With DFT (r2SCAN), we obtain for MnIrPtAl (space group I-4m2) an interband contribution to ε2 at 0.5 eV of 4.9, an interband contribution to ε2 at 0.75 eV of 9.8, an interband contribution to ε2 at 1 eV of 44, an interband contribution to ε2 at 1.25 eV of 55, an interband contribution to ε2 at 1.5 eV of 29 and an interband contribution to ε2 at 2 eV of 33.
Calculations on rock-salt CeO with r2SCAN+U yield an interband contribution to ε2 at 3 eV of 3.3 and an interband contribution to ε2 at 5 eV of 0.56.
Calculations on hexagonal La₂Au₆Ge₃ (space group P6̄2m, hexagonal) with DFT (r2SCAN) yield an interband contribution to ε2 at 3 eV of 13 and an interband contribution to ε2 at 5 eV of 6.4.
With DFT (r2SCAN), we obtain for hexagonal MgGa₄Al (space group P6/mmm, hexagonal) an interband contribution to ε2 at 3 eV of 7.8 and an interband contribution to ε2 at 5 eV of 1.5.
With DFT (r2SCAN), we obtain for monoclinic Mg₄NiGa (space group C2/c, monoclinic) an interband contribution to ε2 at 3 eV of 10 and an interband contribution to ε2 at 5 eV of 2.4.
Calculations on tetragonal Fe₅Zn₂Al (space group I4/mmm, tetragonal) with DFT (r2SCAN) yield an interband contribution to ε2 at 3 eV of 11 and an interband contribution to ε2 at 5 eV of 6.8.
With DFT (r2SCAN), we obtain for trigonal CaCu₂AgAs₂ (space group P3̄m1, trigonal) an interband contribution to ε2 at 3 eV of 14 and an interband contribution to ε2 at 5 eV of 8.3.
Calculations on HfTi3Ru2 (space group P4/mmm) with DFT (r2SCAN) yield an interband contribution to ε2 at 0.5 eV of 61, an interband contribution to ε2 at 0.75 eV of 40, an interband contribution to ε2 at 1 eV of 32, an interband contribution to ε2 at 1.25 eV of 34, an interband contribution to ε2 at 1.5 eV of 33 and an interband contribution to ε2 at 2 eV of 28.
With DFT (r2SCAN), we obtain for rhombohedral Sc₈C₃S₄F (space group R3̄m, rhombohedral) an interband contribution to ε2 at 0.5 eV of 22, an interband contribution to ε2 at 0.75 eV of 11, an interband contribution to ε2 at 1 eV of 6.5, an interband contribution to ε2 at 1.25 eV of 5.6, an interband contribution to ε2 at 1.5 eV of 4.4 and an interband contribution to ε2 at 2 eV of 3.9.
Calculations on cubic NpMn₂ (space group Fd3̄m, cubic) with DFT (r2SCAN) yield an interband contribution to ε2 at 0.5 eV of 56, an interband contribution to ε2 at 0.75 eV of 51, an interband contribution to ε2 at 1 eV of 46, an interband contribution to ε2 at 1.25 eV of 56, an interband contribution to ε2 at 1.5 eV of 52 and an interband contribution to ε2 at 2 eV of 29.
Calculations on tetragonal Pd₄Pt₁₅Ag (space group P4/mmm, tetragonal) with DFT (r2SCAN) yield an interband contribution to ε2 at 0.5 eV of 137, an interband contribution to ε2 at 0.75 eV of 74, an interband contribution to ε2 at 1 eV of 51, an interband contribution to ε2 at 1.25 eV of 38, an interband contribution to ε2 at 1.5 eV of 30 and an interband contribution to ε2 at 2 eV of 20.
Calculations on tetragonal HfVRh₄Zn₂ (space group P4/mmm, tetragonal) with DFT (r2SCAN) yield an interband contribution to ε2 at 3 eV of 23 and an interband contribution to ε2 at 5 eV of 9.8.
Calculations on orthorhombic Pt₅Al₂Ge (space group Pbam, orthorhombic) with DFT (r2SCAN) yield an interband contribution to ε2 at 0.5 eV of 49, an interband contribution to ε2 at 0.75 eV of 37, an interband contribution to ε2 at 1 eV of 29, an interband contribution to ε2 at 1.25 eV of 31, an interband contribution to ε2 at 1.5 eV of 30 and an interband contribution to ε2 at 2 eV of 21.
Calculations on tetragonal ScHfN₂ (space group P4/mmm, tetragonal) with DFT (r2SCAN) yield an interband contribution to ε2 at 3 eV of 1.2 and an interband contribution to ε2 at 5 eV of 5.5.
With DFT (r2SCAN), we obtain for hexagonal Mn₃AlC₂ (space group P6₃/mmc, hexagonal) an interband contribution to ε2 at 3 eV of 18 and an interband contribution to ε2 at 5 eV of 12.
With DFT (r2SCAN), we obtain for hexagonal SrZn₂Ga₃ (space group P6/mmm, hexagonal) an interband contribution to ε2 at 0.5 eV of 83, an interband contribution to ε2 at 0.75 eV of 46, an interband contribution to ε2 at 1 eV of 35, an interband contribution to ε2 at 1.25 eV of 27, an interband contribution to ε2 at 1.5 eV of 25 and an interband contribution to ε2 at 2 eV of 20.
Calculations on tetragonal GdC₂ with DFT (r2SCAN) yield an interband contribution to ε2 at 0.5 eV of 27, an interband contribution to ε2 at 0.75 eV of 25, an interband contribution to ε2 at 1 eV of 7.0, an interband contribution to ε2 at 1.25 eV of 3.0, an interband contribution to ε2 at 1.5 eV of 1.6 and an interband contribution to ε2 at 2 eV of 3.7.
Calculations on monoclinic ordered MoTe₁.₅Se₀.₅ (space group Pm, monoclinic) with r2SCAN+rVV10 yield an interband contribution to ε2 at 3 eV of 15 and an interband contribution to ε2 at 5 eV of 11.
Calculations on tetragonal Ta₄Ir₅ (space group I4/mmm, tetragonal) with DFT (r2SCAN) yield an interband contribution to ε2 at 3 eV of 26 and an interband contribution to ε2 at 5 eV of 17.
With DFT (r2SCAN), we obtain for SrPt2Ga5 (space group Immm) an interband contribution to ε2 at 0.5 eV of 29, an interband contribution to ε2 at 0.75 eV of 34, an interband contribution to ε2 at 1 eV of 35, an interband contribution to ε2 at 1.25 eV of 33, an interband contribution to ε2 at 1.5 eV of 33 and an interband contribution to ε2 at 2 eV of 23.
With DFT (r2SCAN), we obtain for orthorhombic Mn₃Fe (space group Immm, orthorhombic) an interband contribution to ε2 at 0.5 eV of 51, an interband contribution to ε2 at 0.75 eV of 44, an interband contribution to ε2 at 1 eV of 41, an interband contribution to ε2 at 1.25 eV of 39, an interband contribution to ε2 at 1.5 eV of 41 and an interband contribution to ε2 at 2 eV of 34.
Calculations on hexagonal La₃RhSn₅ (space group P6̄2m, hexagonal) with DFT (r2SCAN) yield an interband contribution to ε2 at 3 eV of 16 and an interband contribution to ε2 at 5 eV of 7.2.
Calculations on tetragonal Sc₅Pt₄Al (space group P4/mmm, tetragonal) with DFT (r2SCAN) yield an interband contribution to ε2 at 0.5 eV of 55, an interband contribution to ε2 at 0.75 eV of 44, an interband contribution to ε2 at 1 eV of 20, an interband contribution to ε2 at 1.25 eV of 12, an interband contribution to ε2 at 1.5 eV of 12 and an interband contribution to ε2 at 2 eV of 9.4.
Calculations on monoclinic Mg₈In₂Sb (space group C2/m, monoclinic) with DFT (r2SCAN) yield an interband contribution to ε2 at 0.5 eV of 143, an interband contribution to ε2 at 0.75 eV of 86, an interband contribution to ε2 at 1 eV of 60, an interband contribution to ε2 at 1.25 eV of 40, an interband contribution to ε2 at 1.5 eV of 32 and an interband contribution to ε2 at 2 eV of 20.
With r2SCAN+rVV10, we obtain for Sr2Sn2Bi (space group P4/mbm) an interband contribution to ε2 at 3 eV of 10 and an interband contribution to ε2 at 5 eV of 5.6.
Calculations on orthorhombic CaPdAs₂ (space group Cmcm, orthorhombic) with DFT (r2SCAN) yield an interband contribution to ε2 at 0.5 eV of 59, an interband contribution to ε2 at 0.75 eV of 43, an interband contribution to ε2 at 1 eV of 24, an interband contribution to ε2 at 1.25 eV of 15, an interband contribution to ε2 at 1.5 eV of 13 and an interband contribution to ε2 at 2 eV of 9.0.
Calculations on hexagonal Sc₂WFe₃ (space group P6₃/mmc, hexagonal) with DFT (r2SCAN) yield an interband contribution to ε2 at 0.5 eV of 97, an interband contribution to ε2 at 0.75 eV of 52, an interband contribution to ε2 at 1 eV of 41, an interband contribution to ε2 at 1.25 eV of 38, an interband contribution to ε2 at 1.5 eV of 27 and an interband contribution to ε2 at 2 eV of 19.
With r2SCAN+rVV10, we obtain for Y6AsTe3S2 (space group C2/m) an interband contribution to ε2 at 3 eV of 4.2 and an interband contribution to ε2 at 5 eV of 8.1.
Calculations on tetragonal Pt₆AuGa (space group P4/mmm, tetragonal) with DFT (r2SCAN) yield an interband contribution to ε2 at 3 eV of 13 and an interband contribution to ε2 at 5 eV of 5.9.
With DFT (r2SCAN), we obtain for monoclinic Ag₃Zn₇Al₂ (space group P2/m, monoclinic) an interband contribution to ε2 at 3 eV of 9.7 and an interband contribution to ε2 at 5 eV of 2.4.
Calculations on monoclinic PdAg₅Au₂ (space group Cm, monoclinic) with DFT (r2SCAN) yield an interband contribution to ε2 at 3 eV of 6.3 and an interband contribution to ε2 at 5 eV of 4.1.
With r2SCAN+U, we obtain for cubic Sr₂FeZrO₆ (space group Fm3̄m, cubic) an interband contribution to ε2 at 0.5 eV of 18, an interband contribution to ε2 at 0.75 eV of 9.7, an interband contribution to ε2 at 1 eV of 0.54, an interband contribution to ε2 at 1.25 eV of 0.15, an interband contribution to ε2 at 1.5 eV of 0.60 and an interband contribution to ε2 at 2 eV of 1.2.